Simulation summary

fluorinated bixbyite In$_{2}$O$_{3}$(111) with a bridging fluorine density of 3.4 × 10¹⁴ cm⁻², Mo atom (in F5Mo; bonded to 5 F, and to O of the surface) of reacted MoF6 (split into F5MoO (with O from the slab, on In) and F (on In)), surface coverage 0.56 nm⁻²
functional: HSE06 ΔSCF on r2SCAN+rVV10 geometries
remark: its lab check passed, but had no case like this; its calibration, in a metal, may not carry over; other products may be lower; less sure, as electrons probably drifted into a level that the hole pulls down; functionals disagree widely; less sure for a transition metal in a compound
core-level Mo 3d5/2 binding energy (from the vacuum level of the adsorbate-free surface, calibrated to one measured line): 240.64 eV

amorphous phase of In-Ga-Zn-O with 3:1:1 cation stoichiometry, O atom (bonded to 3 In and 1 Zn; 2.66 Å from the defect) at an O vacancy (charge +2; the missing O was bonded to 4 In; nearest metals In at 2.2 Å, In at 2.5 Å, In at 2.6 Å, In at 2.7 Å and In at 3.1 Å)
functional: HSE06 on r2SCAN geometries
remark: such values missed their lab check; a learned potential made the glass; the sign means little, as η is near 1
quadrupole coupling C_Q of ¹⁷O: -3.53 MHz

amorphous phase of In-Ga-Zn-O with 1:1:2 cation stoichiometry, Zn atom (neighbours O at 1.94, 1.96, 2.06 and 2.14 Å; nearest metal Zn at 2.86 Å), melt-quench model no. 7, without defects
functional: r2SCAN ΔSCF
remark: not checked against measurements; a learned potential made the glass
core-level Zn 2p binding-energy shift (relative to its element's mean in the defect-free film): 0.21 eV

molybdenum (Im$\bar{3}$m), periodically ordered alloy containing 1 Zn_Mo per 16 Mo lattice sites, neutral Mo$_{15}$Zn supercell, space group Pm-3m, uniaxial tension along [100], transverse stresses relaxed
functional: r2SCAN meta-GGA
distance between the Mo-Mo neighbours that the load stretches most (at 12.5% tensile strain): 3.616 Å
distance between the Mo-Mo neighbours that the load stretches most (at 15% tensile strain): 3.708 Å

transition state of the gas-phase protolysis Sc(Me-amd)Cp2 + N2H4 → Sc(NH2NH)Cp2 + HMe-amd, singlet path; HMe-amd: N,N'-dimethylacetamidine, Me-amd: N,N'-dimethylacetamidinate
functional: ωB97X-D3(BJ)
magnitude of the imaginary frequency: 1073 cm-1
total Hirshfeld charge on the first reactant's atoms: 0.04 e

HF adsorbed on the Rh(100) surface
functional: r2SCAN+rVV10//rev-vdW-DF2
remark: the same calculation in rev-vdW-DF2 missed its lab check on binding energies
harmonic free energy of adsorption at 10 Pa (200 °C): 0.58 eV
harmonic free energy of adsorption at 10 Pa (300 °C): 0.76 eV
harmonic free energy of adsorption at 10 Pa (400 °C): 0.93 eV

amorphous phase of In-Ga-Zn-O with 3:2:1 cation stoichiometry, Ga atom (bonded to 4 O; 3.22 Å from the defect) at interstitial H (charge +1; as a hydroxyl; nearest metals Ga at 2.4 Å, In at 2.5 Å, In at 2.8 Å, In at 2.9 Å and In at 3.0 Å)
functional: r2SCAN meta-GGA
remark: such values missed their lab check; a learned potential made the glass
quadrupole coupling C_Q of ⁷¹Ga: 11.1 MHz
field-gradient asymmetry η: 0.50

Si$_{2}$N$_{2}$O-on-silicon system with (001) substrate orientation, O atom (bonded to 2 Si at 1.58 to 1.61 Å with an angle of 147°; 3.0 Å from the defect's centre; 2.6 Å into the amorphous Si2N2O from the interface) at a Si dangling bond (backed by two N and one O) with added F (charge 0; 3.2 Å into the amorphous Si2N2O from the interface) in a stack
functional: HSE06 ΔSCF
remark: atoms' shifts narrowly missed their lab check; one small model of the interface
core-level O 1s binding-energy shift (relative to the same atom without the defect): -0.20 eV